Simulation summary

crystal; symmetry; system; theory; calculated band gap [eV]; lab value
orthorhombic Ca2P; Pnnm; -; HSE12s; 0.00; -
trigonal Mg3LaAl8; P3m1; -; HISS; 0.00; -
cubic ordered Mg0.5Zn0.5In2O4; F-43m; uniaxial strain ε = -1.5% along [111]; HSE06 hybrid DFT; 3.23; -
tetragonal ordered In0.25Al0.75P0.5As0.5; P-4m2; -; GLLB-SC; 2.37; -
trigonal Cd6SSe4Te; P3m1; -; HSE06 hybrid DFT; 0.87; -
trigonal ordered Ba0.5Sr0.5AgP; P-3m1; biaxial ε∥ = -3.6%, (0001) plane; M05-2X; 2.20; -
tetragonal BaCoNiP2; I-4m2; -; PBEsol+SOC; 0.00; -
hexagonal BeHg2STe2; P63mc; -; HSE06 hybrid DFT; 0.00; -
tetragonal La4Au2O; I4/mmm; -; HSE06 hybrid DFT; 0.00; -
RbAlSiO4; I-4; -; RS-DDH; 8.38; -
orthorhombic H2HgNCl; Pmma; +1% strain along [010], no Poisson relaxation; HSE06+D3; 3.85; -
FrLiHgS2; I-4m2; +0.75% shear strain between [110] and [001]; HSE06 hybrid DFT; 2.06; -
monoclinic ordered Ba0.5Sr0.25Ca0.25O; P2/m; -; DFT (PBEsol); 2.26; -
SrPdF6; Fm-3m; -; HSE06 hybrid DFT; 4.55; -
tetragonal KNa2VO4; I-42m; under 2.5 GPa; HSE06 hybrid DFT; 5.58; -
tetragonal NbN (niobium(III) nitride); I41md; -; HSE06 hybrid DFT; 0.84; NbN (δ, cubic, Fm-3m): band gap = 0 eV (a metal, no gap)